DFT results

[DD-PBE0 on HSE06 geometries] monoclinic HfO2 [P2_1/c], Mg_Hf-Li_i pair, charge 0, spin 1/2, about C1 symmetry, nucleus: O with 1 Li at 2.01 Å, 2 Hf at 2.03 to 2.13 Å and 1 Mg at 2.07 Å, 2.68 Å from the atom with the most spin (remark: this charge is never the stable one; the sign means little, as η is near 1): quadrupole coupling eQVzz/h of ¹⁷O = -0.93 MHz
[r²SCAN+rVV10] OH-terminated amorphous SiO2 (4.1 OH nm⁻²), etch step (*O)Si(OH)3 + H2O(g) + H2O(g) → *OH + H2O(g) + Si(OH)4(g) (H2O breaking the last Si-O back bond, with a second H2O as the proton's relay; once the site has reacted with 2 H2O), at the Si that starts bonded to O at 1.62, O at 1.63, O at 1.63 and O at 1.63 Å, whose 1.63 Å bond breaks, 1.45 nm² cell (remark: one patch of a glass that a learned potential made; one site of one small amorphous model; the saddle may be that of another motion; the surface is metastable, as it has a lower form; so low a frequency is only rough): lower bound on the transition state's imaginary frequency = 67 cm-1